{"formula": "Ir-Nb-Ga compound Ir2NbGa", "sg": "P4/mmm, No. 123", "xc": "r2SCAN meta-GGA", "number of electrons in occupied 4p states per Ga atom": 2.3, "barycentre of the filled part of the Ga 4p band referenced to the Fermi energy [eV]": -4.90}
{"formula": "sodium silver platinum oxide Na2AgPtO4", "sg": "P2/m, No. 10", "xc": "r2SCAN meta-GGA", "number of electrons in occupied 4d states per Ag atom": 9.5, "Ag 4d-band center vs. VBM (occupied states) [eV]": -3.90, "number of electrons in occupied 5d states per Pt atom": 7.6, "Pt 5d-band center vs. VBM (occupied states) [eV]": -4.22, "number of electrons in occupied 2p states per O atom": 5.0, "O 2p-band center vs. VBM (occupied states) [eV]": -3.82}
{"formula": "BrClK4O", "sg": "Cmcm, No. 63", "xc": "r2SCAN+rVV10", "number of electrons in occupied 3p states per K atom": 6.0, "K 3p-band center vs. VBM (occupied states) [eV]": -14.23, "number of electrons in occupied 2p states per O atom": 5.4, "O 2p-band center vs. VBM (occupied states) [eV]": -0.56, "number of electrons in occupied 4p states per Br atom": 5.7, "Br 4p-band center vs. VBM (occupied states) [eV]": -4.11}
{"formula": "La-Pd-In compound LaPdIn6", "sg": "P4/mmm, No. 123", "xc": "r2SCAN meta-GGA", "number of electrons in occupied 5s states per In atom": 1.0, "barycentre of the filled part of the In 5s band referenced to the Fermi energy [eV]": -6.18, "number of electrons in occupied 5p states per In atom": 2.1, "barycentre of the filled part of the In 5p band referenced to the Fermi energy [eV]": -3.37}
{"formula": "ordered HfPtCuIn0.5Al0.5", "sg": "P-4m2, No. 115", "xc": "r2SCAN meta-GGA", "number of electrons in occupied 5s states per In atom": 1.1, "barycentre of the filled part of the In 5s band referenced to the Fermi energy [eV]": -6.86, "number of electrons in occupied 5p states per In atom": 2.6, "barycentre of the filled part of the In 5p band referenced to the Fermi energy [eV]": -3.58, "number of electrons in occupied 3p states per Al atom": 2.6, "barycentre of the filled part of the Al 3p band referenced to the Fermi energy [eV]": -3.66}
{"formula": "NpSnBr6", "sg": "P-31c", "xc": "r2SCAN+U", "number of electrons in occupied 6d states per Np atom": 2.2, "number of electrons in occupied 5f states per Np atom": 3.8, "Np 5f-band center vs. VBM (occupied states) [eV]": -1.86, "number of electrons in occupied 5s states per Sn atom": 1.9, "Sn 5s-band center vs. VBM (occupied states) [eV]": -5.14, "number of electrons in occupied 5p states per Sn atom": 1.4}
{"formula": "Pd-Cu-Au-In compound PdCuAuIn", "sg": "F-43m, No. 216", "xc": "r2SCAN meta-GGA", "number of electrons in occupied 5s states per In atom": 1.2, "barycentre of the filled part of the In 5s band referenced to the Fermi energy [eV]": -6.66, "number of electrons in occupied 5p states per In atom": 2.4, "barycentre of the filled part of the In 5p band referenced to the Fermi energy [eV]": -3.86}
{"formula": "CsUO3", "sg": "Pm-3m", "xc": "r2SCAN+U", "number of electrons in occupied 5p states per Cs atom": 5.9, "Cs 5p-band center vs. VBM (occupied states) [eV]": -6.61, "number of electrons in occupied 6d states per U atom": 1.6, "U 6d-band center vs. VBM (occupied states) [eV]": -3.43, "number of electrons in occupied 5f states per U atom": 2.5, "U 5f-band center vs. VBM (occupied states) [eV]": -1.26}
{"formula": "Zn-Ga-Al compound Zn2Ga8Al", "sg": "C2/m, No. 12", "xc": "r2SCAN meta-GGA", "number of electrons in occupied 3d states per Zn atom": 9.9, "barycentre of the filled part of the Zn 3d band referenced to the Fermi energy [eV]": -7.91, "number of electrons in occupied 4s states per Ga atom": 1.2, "barycentre of the filled part of the Ga 4s band referenced to the Fermi energy [eV]": -5.90, "number of electrons in occupied 4p states per Ga atom": 2.0, "barycentre of the filled part of the Ga 4p band referenced to the Fermi energy [eV]": -3.87}
{"formula": "Ca2Ag2IrO6", "sg": "C2/m", "xc": "r2SCAN meta-GGA", "number of electrons in occupied 4d states per Ag atom": 9.7, "Ag 4d-band center vs. VBM (occupied states) [eV]": -2.68, "number of electrons in occupied 5d states per Ir atom": 6.1, "Ir 5d-band center vs. VBM (occupied states) [eV]": -5.13, "number of electrons in occupied 2p states per O atom": 5.0, "O 2p-band center vs. VBM (occupied states) [eV]": -3.16}
{"formula": "francium rubidium ytterbium fluoride Fr2RbYbF6", "sg": "Fm-3m, No. 225", "xc": "r2SCAN meta-GGA", "number of electrons in occupied 4p states per Rb atom": 6.0, "Rb 4p-band center vs. VBM (occupied states) [eV]": -8.64, "number of electrons in occupied 5d states per Yb atom": 1.1, "Yb 5d-band center vs. VBM (occupied states) [eV]": -3.73, "number of electrons in occupied 4f states per Yb atom": 13, "Yb 4f-band center vs. VBM (occupied states) [eV]": -1.08}
{"formula": "Sc-Pd-Zn compound ScPdZn4", "sg": "F-43m, No. 216", "xc": "r2SCAN meta-GGA", "number of electrons in occupied 3d states per Sc atom": 2.2, "barycentre of the filled part of the Sc 3d band referenced to the Fermi energy [eV]": -2.58, "number of electrons in occupied 4d states per Pd atom": 9.5, "barycentre of the filled part of the Pd 4d band referenced to the Fermi energy [eV]": -3.61, "number of electrons in occupied 3d states per Zn atom": 10, "barycentre of the filled part of the Zn 3d band referenced to the Fermi energy [eV]": -8.26}
{"formula": "cesium rubidium zinc hydride CsRb2ZnH5", "sg": "I4/mcm, No. 140", "xc": "r2SCAN meta-GGA", "number of electrons in occupied 5p states per Cs atom": 6.0, "Cs 5p-band center vs. VBM (occupied states) [eV]": -8.21, "number of electrons in occupied 4p states per Rb atom": 6.0, "Rb 4p-band center vs. VBM (occupied states) [eV]": -11.03, "number of electrons in occupied 3d states per Zn atom": 10, "Zn 3d-band center vs. VBM (occupied states) [eV]": -5.82}
{"formula": "FrO8P3", "sg": "P-3, No. 147", "xc": "r2SCAN meta-GGA", "number of electrons in occupied 3p states per P atom": 1.1, "P 3p-band center vs. VBM (occupied states) [eV]": -6.78, "number of electrons in occupied 2p states per O atom": 5.0, "O 2p-band center vs. VBM (occupied states) [eV]": -3.03}
{"formula": "sodium copper chromium sulfide NaCuCrS3", "sg": "P21/m, No. 11", "xc": "r2SCAN meta-GGA", "number of electrons in occupied 3d states per Cu atom": 9.6, "barycentre of the filled part of the Cu 3d band referenced to the Fermi energy [eV]": -2.79, "number of electrons in occupied 3d states per Cr atom": 4.7, "barycentre of the filled part of the Cr 3d band referenced to the Fermi energy [eV]": -2.17, "number of electrons in occupied 3p states per S atom": 4.8, "barycentre of the filled part of the S 3p band referenced to the Fermi energy [eV]": -2.96}
{"formula": "C2H8N5O3P", "sg": "P21/c, No. 14", "xc": "r2SCAN+rVV10", "number of electrons in occupied 2p states per O atom": 5.0, "O 2p-band center vs. VBM (occupied states) [eV]": -4.33, "number of electrons in occupied 2p states per N atom": 3.7, "N 2p-band center vs. VBM (occupied states) [eV]": -5.95}
{"formula": "C13H10CrO5S", "sg": "P-1, No. 2", "xc": "r2SCAN+rVV10", "number of electrons in occupied 3d states per Cr atom": 5.4, "Cr 3d-band center vs. VBM (occupied states) [eV]": -1.64, "number of electrons in occupied 1s states per H atom": 0.6, "H 1s-band center vs. VBM (occupied states) [eV]": -6.19, "number of electrons in occupied 2p states per C atom": 2.6, "C 2p-band center vs. VBM (occupied states) [eV]": -5.58}
{"formula": "barium strontium ruthenium oxide BaSr2RuO6", "sg": "P21/c, No. 14", "xc": "r2SCAN meta-GGA", "number of electrons in occupied 5p states per Ba atom": 5.8, "barycentre of the filled part of the Ba 5p band referenced to the Fermi energy [eV]": -11.25, "number of electrons in occupied 4d states per Ru atom": 5.4, "barycentre of the filled part of the Ru 4d band referenced to the Fermi energy [eV]": -4.70, "number of electrons in occupied 2p states per O atom": 5.1, "barycentre of the filled part of the O 2p band referenced to the Fermi energy [eV]": -2.36}
{"formula": "Ca-Pd-Au compound Ca3PdAu3", "sg": "C2/m, No. 12", "xc": "r2SCAN meta-GGA", "number of electrons in occupied 4d states per Pd atom": 9.6, "barycentre of the filled part of the Pd 4d band referenced to the Fermi energy [eV]": -2.58, "number of electrons in occupied 5d states per Au atom": 9.8, "barycentre of the filled part of the Au 5d band referenced to the Fermi energy [eV]": -4.72}
{"formula": "Cs2Pb(TeO3)2", "sg": "R-3m", "xc": "r2SCAN meta-GGA", "number of electrons in occupied 5s states per Te atom": 1.2, "Te 5s-band center vs. VBM (occupied states) [eV]": -8.49, "number of electrons in occupied 5p states per Te atom": 2.1, "Te 5p-band center vs. VBM (occupied states) [eV]": -4.14, "number of electrons in occupied 2p states per O atom": 5.0, "O 2p-band center vs. VBM (occupied states) [eV]": -2.45}
{"formula": "rubidium potassium bismuth oxide Rb3KBi2O5", "sg": "Cm, No. 8", "xc": "r2SCAN meta-GGA", "number of electrons in occupied 6p states per Bi atom": 1.7, "Bi 6p-band center vs. VBM (occupied states) [eV]": -2.45, "number of electrons in occupied 2p states per O atom": 5.1, "O 2p-band center vs. VBM (occupied states) [eV]": -1.24}
{"formula": "ScZr4N", "sg": "C2/c", "xc": "r2SCAN meta-GGA", "number of electrons in occupied 3d states per Sc atom": 1.7, "barycentre of the filled part of the Sc 3d band referenced to the Fermi energy [eV]": -0.89, "number of electrons in occupied 4d states per Zr atom": 2.9, "barycentre of the filled part of the Zr 4d band referenced to the Fermi energy [eV]": -1.47, "number of electrons in occupied 2p states per N atom": 4.1, "barycentre of the filled part of the N 2p band referenced to the Fermi energy [eV]": -4.75}
{"formula": "LuPtIn", "sg": "P-62m", "xc": "r2SCAN meta-GGA", "number of electrons in occupied 5s states per In atom": 1.1, "barycentre of the filled part of the In 5s band referenced to the Fermi energy [eV]": -6.14, "number of electrons in occupied 5p states per In atom": 2.3, "barycentre of the filled part of the In 5p band referenced to the Fermi energy [eV]": -2.99}
{"formula": "LaIr5P2", "sg": "Immm", "xc": "r2SCAN meta-GGA", "number of electrons in occupied 5d states per La atom": 2.2, "barycentre of the filled part of the La 5d band referenced to the Fermi energy [eV]": -3.24, "number of electrons in occupied 4f states per La atom": 0.3, "barycentre of the filled part of the La 4f band referenced to the Fermi energy [eV]": -1.83, "number of electrons in occupied 5d states per Ir atom": 7.9, "barycentre of the filled part of the Ir 5d band referenced to the Fermi energy [eV]": -3.21}
{"formula": "cobalt protactinium osmium oxide Co2PaOsO8", "sg": "Cmmm, No. 65", "xc": "r2SCAN+U", "number of electrons in occupied 3d states per Co atom": 7.1, "Co 3d-band center vs. VBM (occupied states) [eV]": -3.31, "number of electrons in occupied 6d states per Pa atom": 1.5, "Pa 6d-band center vs. VBM (occupied states) [eV]": -4.51, "number of electrons in occupied 5f states per Pa atom": 1.6, "Pa 5f-band center vs. VBM (occupied states) [eV]": -2.61}
{"formula": "CmZrO4", "sg": "R-3m, No. 166", "xc": "r2SCAN meta-GGA", "number of electrons in occupied 2p states per O atom": 4.8, "O 2p-band center vs. VBM (occupied states) [eV]": -2.61}
{"formula": "La-Zn-Al compound La3ZnAl2", "sg": "P-3m1, No. 164", "xc": "r2SCAN meta-GGA", "number of electrons in occupied 3p states per Al atom": 2.0, "barycentre of the filled part of the Al 3p band referenced to the Fermi energy [eV]": -1.31}
{"formula": "thallium rhodium uranium selenide TlRhUSe3", "sg": "Cmcm, No. 63", "xc": "r2SCAN+rVV10", "number of electrons in occupied 5f states per U atom": 2.9, "barycentre of the filled part of the U 5f band referenced to the Fermi energy [eV]": -1.00, "number of electrons in occupied 4p states per Se atom": 4.2, "barycentre of the filled part of the Se 4p band referenced to the Fermi energy [eV]": -3.33}
{"formula": "C16H18Cl2N2Pd", "sg": "P-1, No. 2", "xc": "r2SCAN+rVV10", "number of electrons in occupied 2p states per C atom": 2.9, "C 2p-band center vs. VBM (occupied states) [eV]": -4.79, "number of electrons in occupied 3p states per Cl atom": 5.5, "Cl 3p-band center vs. VBM (occupied states) [eV]": -1.49}
{"formula": "Ni-Rh-Ir compound Ni5Rh5Ir2", "sg": "C2/m, No. 12", "xc": "r2SCAN meta-GGA", "number of electrons in occupied 3d states per Ni atom": 8.7, "barycentre of the filled part of the Ni 3d band referenced to the Fermi energy [eV]": -2.11, "number of electrons in occupied 4d states per Rh atom": 8.2, "barycentre of the filled part of the Rh 4d band referenced to the Fermi energy [eV]": -3.21, "number of electrons in occupied 5d states per Ir atom": 7.9, "barycentre of the filled part of the Ir 5d band referenced to the Fermi energy [eV]": -3.60}
{"formula": "SbTe2", "sg": "P-3m1, No. 164", "xc": "r2SCAN+rVV10", "number of electrons in occupied 5s states per Sb atom": 1.8, "barycentre of the filled part of the Sb 5s band referenced to the Fermi energy [eV]": -9.15, "number of electrons in occupied 5p states per Sb atom": 2.8, "number of electrons in occupied 5s states per Te atom": 1.9, "barycentre of the filled part of the Te 5s band referenced to the Fermi energy [eV]": -10.87, "number of electrons in occupied 5p states per Te atom": 4.2}
{"formula": "Zr3CoAs2", "sg": "Pnma", "xc": "r2SCAN meta-GGA", "number of electrons in occupied 4p states per As atom": 3.8, "barycentre of the filled part of the As 4p band referenced to the Fermi energy [eV]": -4.38}